We ran rev-vdW-DF2 on AlH(CH$_{3}$)I* on Al/Cu-terminated θ-CuAl$_{2}$(101) and found that its nearest surface Cu distance from adsorbate Al is 2.37 Å, its nearest-neighbor distance from adsorbate Al to surface Al is 2.78 Å, its nearest surface Al distance from adsorbate H is 1.82 Å, its nearest surface Al distance from adsorbate I is 2.75 Å, its nearest surface Cu distance from adsorbate I is 3.04 Å and its Al-C bond length of the adsorbed species is 1.96 Å.

When Al(iPr-amd)Cl adsorbed on Al/Cu-terminated η2-CuAl(001) (axes b < c < a) (iPr-amd: N,N'-diisopropylacetamidinate) is calculated with rev-vdW-DF2, the nearest surface Cu distance from adsorbate Al is 2.36 Å, the nearest-neighbor distance from adsorbate Al to surface Al is 2.86 Å, the nearest surface Al distance from adsorbate C is 2.10 Å, the nearest surface Al distance from adsorbate N is 2.02 Å, the Al-C bond length of the adsorbed species is 2.50 Å and the longest C–C bond in the adsorbed species is 1.53 Å.